Calculated properties

Within DFT-r2SCAN, the RuAl(110)/Ti(0001) coincidence interface containing interstitial carbon (one solute atom per 1.26 nm², matched at 10:18 surface cells, rotated by 5.3°, Ti strained by -2.2% and -4.2%) (remark: not checked against measurements; an idealized interface, with no sites tried inside the Ti; a lower, rearranged form isn't counted; the conductor would break within itself first) is found to have an EFS^seg, bulk RuAl interstitial site to RuAl fracture surface (negative if bound) of -1.05 eV.
interstitial O at the coincidence interface of RuAl(110) with Ti-terminated TiN(111) (one solute atom per 1.64 nm², matched at 13:21 surface cells, rotated by 11.3°, TiN strained by 1.7% and -1.2%) was studied in DFT-r2SCAN (remark: not checked against measurements; an idealized interface, with no sites tried inside the TiN; the conductor would break within itself first), where its bulk-to-free-surface segregation energy of an interstitial solute, bulk RuAl to TiN fracture surface (negative ⇒ segregation favoured) equals -4.65 eV.